Task: estimate the PBE result for tetragonal PtAl<sub>2</sub> (#139) (-3% biaxial (001) strain at constant perpendicular cell length).
Answer: mean distance to the nearest neighbour 2.596 Å, shortest distance from Pt to its first shell of neighbours 2.667 Å and longest distance from Pt to its first shell of neighbours 2.674 Å

Q: What does PBEsol give for HfO2 (P42/nmc) (remark: doubtful)?
A: The mean distance to the nearest neighbour is 2.076 Å and the mean distance from the Hf site to its 4 nearest neighbours is 2.076 Å.

Task: estimate the r2SCAN result for orthorhombic TiAl (#65) (at the lattice parameters of MoAl).
Answer: mean distance to the nearest neighbour 2.687 Å and mean distance from the Ti site to its 14 nearest neighbours 2.881 Å

Task: estimate the PBEsol result for ZrTiCu2 (Cm) (+1% uniaxial strain along [001], other dimensions held).
Answer: mean distance to the nearest neighbour 2.626 Å, shortest distance from Ti to its first shell of neighbours 2.570 Å and longest distance from Ti to its first shell of neighbours 3.190 Å

Q: What does r2SCAN give for rhombohedral Li<sub>4</sub>NiHg<sub>2</sub>Sn (#160) (uniaxial strain ∥ [0001]: +1.6%, transverse dimensions constant)?
A: The mean distance to the nearest neighbour is 2.655 Å, the shortest distance from Li to its first shell of neighbours is 2.553 Å and the longest distance from Li to its first shell of neighbours is 3.383 Å.

Q: What does PBE give for cubic Ca<sub>2</sub>CrReO<sub>6</sub> (#225) (at the lattice parameters of Sr<sub>2</sub>CrReO<sub>6</sub>) (remark: doubtful)?
A: The mean distance to the nearest neighbour is 2.126 Å and the mean distance from the Ca site to its 12 nearest neighbours is 2.777 Å.

Q: What does LDA give for L10 NiPt?
A: The mean distance to the nearest neighbour is 2.576 Å, the lattice constant a is 2.673 Å, the lattice constant c is 3.500 Å and the shortest distance from Pt to another atom is 2.576 Å.

Task: estimate the PBEsol result for monoclinic CrPAs (#12) (+1.5% [010]/[001] shear strain).
Answer: mean distance to the nearest neighbour 2.344 Å, shortest distance from As to its first shell of neighbours 2.446 Å and longest distance from As to its first shell of neighbours 2.796 Å

Q: What does PBE give for orthorhombic TaTiSi<sub>4</sub> (#22) (at the lattice parameters of ZrTiSi<sub>4</sub>)?
A: The mean distance to the nearest neighbour is 2.607 Å and the mean distance from the Ta site to its 10 nearest neighbours is 2.773 Å.

Q: What does PBEsol give for cubic Li<sub>3</sub>Zn (#225) (at the lattice parameters of Li<sub>3</sub>Au) (remark: doubtful)?
A: The mean distance to the nearest neighbour is 2.709 Å and the mean distance from the Zn site to its 8 nearest neighbours is 2.709 Å.

Task: estimate the PBEsol result for hexagonal Ti<sub>6</sub>AlSiC<sub>4</sub> (#187) (+3% biaxial (0001) strain at constant perpendicular cell length).
Answer: mean distance to the nearest neighbour 2.239 Å, shortest distance from Si to its first shell of neighbours 2.727 Å and longest distance from Si to its first shell of neighbours 2.727 Å

Q: What does PBEsol give for monoclinic GaAlO<sub>3</sub> (#12) (at the lattice parameters of InAlO<sub>3</sub>)?
A: The mean distance to the nearest neighbour is 1.880 Å and the mean distance from the Ga site to its 6 nearest neighbours is 2.118 Å.

Q: What does PBEsol give for rhombohedral MgZnGe<sub>2</sub>O<sub>6</sub> (#146) (uniaxial strain ∥ [11-20]: +2.4%, transverse dimensions constant)?
A: The mean distance to the nearest neighbour is 1.915 Å, the shortest distance from Zn to its first shell of neighbours is 1.993 Å and the longest distance from Zn to its first shell of neighbours is 2.012 Å.

Task: estimate the PBE result for MgCd3Zn4O8 (P3m1) (+2.25% biaxial strain in the (0001) plane, other dimensions held).
Answer: mean distance to the nearest neighbour 2.054 Å, shortest distance from Zn to its first shell of neighbours 1.998 Å and longest distance from Zn to its first shell of neighbours 2.094 Å

Q: What does PBEsol give for orthorhombic SrTiO<sub>3</sub> (#74) (uniaxial strain ∥ [100]: -1.5%, transverse dimensions constant)?
A: The mean distance to the nearest neighbour is 2.069 Å, the shortest distance from Ti to its first shell of neighbours is 1.941 Å and the longest distance from Ti to its first shell of neighbours is 1.955 Å.

Q: What does PBEsol give for trigonal ZrTi<sub>2</sub>N<sub>3</sub> (#164) (+3% biaxial (0001) strain at constant perpendicular cell length)?
A: The mean distance to the nearest neighbour is 2.193 Å, the shortest distance from Zr to its first shell of neighbours is 2.270 Å and the longest distance from Zr to its first shell of neighbours is 2.270 Å.

Task: estimate the r2SCAN result for orthorhombic FeCoPt<sub>2</sub> (#65) (+3% [001]/[010] shear strain).
Answer: mean distance to the nearest neighbour 2.634 Å, shortest distance from Fe to its first shell of neighbours 2.640 Å and longest distance from Fe to its first shell of neighbours 2.726 Å

Task: estimate the PBE result for MgHgZnTe3 (P3m1) (on the lattice of CdHgZnTe3).
Answer: mean distance to the nearest neighbour 2.779 Å and mean distance from the Mg site to its 4 nearest neighbours 2.818 Å

Q: What does PBE give for CoZrO3 (R3c) (on the lattice of MnZrO3) (remark: doubtful)?
A: The mean distance to the nearest neighbour is 2.082 Å and the mean distance from the Co site to its 6 nearest neighbours is 2.198 Å.

Task: estimate the PBE result for a sheet of TaS2 (+4% biaxial strain in its plane).
Answer: mean distance to the nearest neighbour 2.508 Å, height between the outermost atoms 2.947 Å, shortest distance from Ta to its first shell of neighbours 2.508 Å and longest distance from Ta to its first shell of neighbours 2.508 Å

Task: estimate the PBEsol result for monoclinic ScInAl<sub>2</sub>N<sub>4</sub> (#10) (+1.2% [001]/[010] shear strain).
Answer: mean distance to the nearest neighbour 2.106 Å, shortest distance from In to its first shell of neighbours 2.246 Å and longest distance from In to its first shell of neighbours 2.275 Å

Task: estimate the r2SCAN result for a 2D slab of HfPtS<sub>2</sub>Se<sub>2</sub> (biaxial strain ε<sub>∥</sub> = +1.6%).
Answer: mean distance to the nearest neighbour 2.484 Å, height between the outermost atoms 3.097 Å, shortest distance from Pt to its first shell of neighbours 2.430 Å and longest distance from Pt to its first shell of neighbours 2.540 Å

Task: estimate the PBE+D3(BJ) result for NbW2MoSe8 (Imm2) (+2.25% biaxial strain in the (010) plane, other dimensions held).
Answer: mean distance to the nearest neighbour 2.557 Å, shortest distance from Se to its first shell of neighbours 2.550 Å and longest distance from Se to its first shell of neighbours 2.591 Å

Task: estimate the PBEsol result for LiAgBi2O6 (R32) (on the lattice of LiAgTa2O6).
Answer: mean distance to the nearest neighbour 1.970 Å and mean distance from the Bi site to its 6 nearest neighbours 2.060 Å

Q: What does PBEsol give for inverse Heusler Mn<sub>2</sub>CoAl (+2.4% biaxial (001) strain at constant perpendicular cell length) (remark: doubtful)?
A: The mean distance to the nearest neighbour is 2.484 Å, the shortest distance from Mn to its first shell of neighbours is 2.484 Å and the longest distance from Mn to its first shell of neighbours is 2.484 Å.

Q: What does PBEsol give for tetragonal CaPbSn<sub>2</sub>O<sub>6</sub> (#123) (at the lattice parameters of CaPbTi<sub>2</sub>O<sub>6</sub>)?
A: The mean distance to the nearest neighbour is 2.099 Å and the mean distance from the Sn site to its 6 nearest neighbours is 1.943 Å.

Task: estimate the PBE+D3(BJ) result for Hf3ZrS8 (C2/m) (+3% biaxial strain in the (100) plane, other dimensions held).
Answer: mean distance to the nearest neighbour 2.561 Å, shortest distance from S to its first shell of neighbours 2.555 Å and longest distance from S to its first shell of neighbours 2.582 Å

Q: What does PBE give for tetragonal MnCuZnAl (#99) (+3.38% [100]/[001] shear strain)?
A: The mean distance to the nearest neighbour is 2.572 Å, the shortest distance from Mn to its first shell of neighbours is 2.559 Å and the longest distance from Mn to its first shell of neighbours is 2.763 Å.

Q: What does r2SCAN give for trigonal InAl<sub>5</sub>As<sub>2</sub>Sb<sub>4</sub> (#156) (at the lattice parameters of InGa<sub>5</sub>As<sub>2</sub>Sb<sub>4</sub>)?
A: The mean distance to the nearest neighbour is 2.571 Å and the mean distance from the Al site to its 4 nearest neighbours is 2.615 Å.

Q: What does PBE give for cubic BeO (#216) (+1.6% biaxial (111) strain at constant perpendicular cell length)?
A: The mean distance to the nearest neighbour is 1.662 Å, the shortest distance from O to its first shell of neighbours is 1.662 Å and the longest distance from O to its first shell of neighbours is 1.680 Å.

Task: estimate the PBEsol result for WMoN2 (P-3m1) (+1.8% shear strain between [0001] and [11-20]).
Answer: mean distance to the nearest neighbour 2.150 Å, shortest distance from N to its first shell of neighbours 2.148 Å and longest distance from N to its first shell of neighbours 2.190 Å

Q: What does r2SCAN give for cubic TaO<sub>2</sub> (#205) (at the lattice parameters of RuO<sub>2</sub>)?
A: The mean distance to the nearest neighbour is 1.981 Å and the mean distance from the Ta site to its 6 nearest neighbours is 1.981 Å.